r²SCAN run on Li2CaTiO4 (Pnma) finished: calculated density = 2.95 g/cm^3, energy relative to the most stable decomposition products = 32 meV/atom, cohesive energy Ec = 5.59 eV atom⁻¹
r²SCAN run on AuTh2N2 (I4/mmm) finished: calculated density = 10.97 g/cm^3, energy relative to the most stable decomposition products = 0 meV/atom, cohesive energy Ec = 6.57 eV atom⁻¹, N(EF) = 0.31 per eV per atom
r²SCAN run on PrPd2H2 (P6/mmm) finished: calculated density = 8.61 g/cm^3, energy relative to the most stable decomposition products = 71 meV/atom, N(EF) = 0.29 per eV per atom
r2SCAN+rVV10 run on LaPo (lanthanum polonide) (Fm-3m) finished: calculated density = 8.00 g/cm^3, energy relative to the most stable decomposition products = -68 meV/atom, cohesive energy Ec = 4.82 eV atom⁻¹, N(EF) = 0.77 per eV per atom
r2SCAN+D4 run on Y2O2(CN2) (yttrium oxycyanamide) (P-3m1) finished: calculated density = 4.29 g/cm^3, energy relative to the most stable decomposition products = -66 meV/atom
r²SCAN run on LiMoP (F-43m) finished: calculated density = 5.02 g/cm^3, energy relative to the most stable decomposition products = 399 meV/atom, cohesive energy Ec = 3.80 eV atom⁻¹, N(EF) = 0.66 per eV per atom
r2SCAN+rVV10 run on K2BeO2 (P2_1/c) finished: calculated density = 2.55 g/cm^3, energy relative to the most stable decomposition products = 1 meV/atom, cohesive energy Ec = 4.33 eV atom⁻¹
r²SCAN run on KSbBr2F4 (P4_2/m) finished: calculated density = 3.13 g/cm^3, energy relative to the most stable decomposition products = 26 meV/atom, cohesive energy Ec = 3.32 eV atom⁻¹
rev-vdW-DF2 run on GeCl2 (germanium dichloride) (C2/c) finished: calculated density = 2.84 g/cm^3, energy relative to the most stable decomposition products = 27 meV/atom
r²SCAN run on matlockite-type strontium fluorochloride finished: calculated density = 3.97 g/cm^3, energy relative to the most stable decomposition products = -57 meV/atom, cohesive energy Ec = 4.93 eV atom⁻¹
r²SCAN run on BaSn4 (P6/mmm) finished: calculated density = 6.44 g/cm^3, energy relative to the most stable decomposition products = 82 meV/atom, cohesive energy Ec = 3.35 eV atom⁻¹, N(EF) = 0.42 per eV per atom
r²SCAN run on Th2PtAg2Hg (P-6m2) finished: calculated density = 12.94 g/cm^3, energy relative to the most stable decomposition products = 103 meV/atom, cohesive energy Ec = 4.44 eV atom⁻¹, N(EF) = 0.53 per eV per atom
r²SCAN run on CsBa2H2I3 (P4mm) finished: calculated density = 4.57 g/cm^3, cohesive energy Ec = 3.13 eV atom⁻¹
r²SCAN run on TlInSe2 (thallium indium diselenide) (R-3m) finished: calculated density = 7.27 g/cm^3, energy relative to the most stable decomposition products = 25 meV/atom, cohesive energy Ec = 3.04 eV atom⁻¹; vs measured: TlInSe2 (tetragonal, I4/mcm): density 7.18 g/cm³ (single crystal, 293 K)
r²SCAN run on Y2Pd3Ge4 (Cmcm), non-spin-polarized finished: calculated density = 7.71 g/cm^3, cohesive energy Ec = 4.79 eV atom⁻¹, N(EF) = 0.393 per eV per atom
r²SCAN run on Zn2SiO4 (zinc silicate) (I-4) finished: calculated density = 4.36 g/cm^3, cohesive energy Ec = 4.90 eV atom⁻¹; vs measured: Zn2SiO4 (willemite, R-3): density 4 g/cm³ (specific gravity of mineral)